Simulation summary

HgIn [R-3m], ε_biax = +2.4% in the (0001) plane | LDA (VWN) | density of states within about 0.2 eV of the Fermi level: 0.456 states/eV per atom | mean Fermi velocity: 12.26 10⁵ m/s
HfO2 [P42/nmc], under biaxial strain of -3.6% in the (100) plane, other dimensions fixed | GLLB-SC | mean electron mass: 0.88 m_e
wurtzite MgO [P63mc], +2.25% shear strain between [1-100] and [11-20] | DFT-PBEsol | static permittivity: 6.1; vs expt.: unstrained MgO (phase not stated): static permittivity 9.65 (298 K, at 100 Hz)
ordered InSe0.5S0.5 [P63mc] | DFT-HSE06 | computed band gap: 1.40 eV
ZrWGe2 [Immm] | DFT-PBEsol (remark: doubtful: it includes the strain energy of another functional's geometry) | energy of formation: -0.13 eV/atom
ordered Na0.5Li0.5AgIn2S4 [C2], ε_biax = +1.5% in the (001) plane | PBEsol+D3(BJ) (remark: doubtful: it includes the strain energy of another functional's geometry) | energy relative to the unstrained cell: 4.522 meV/atom
Ra2SrP2O8 [R-3m] | DFT-PBEsol | density: 6.348 g/cm³ | mean distance to the nearest neighbour: 1.794 Å | lattice constant a: 5.592 Å | lattice constant c: 21.14 Å | mean distance from the Ra site to its 10 nearest neighbours: 2.882 Å
Rb3Mn2FeF9 [P63/mmc] | PBE+U | volume: 16.4 Å³/atom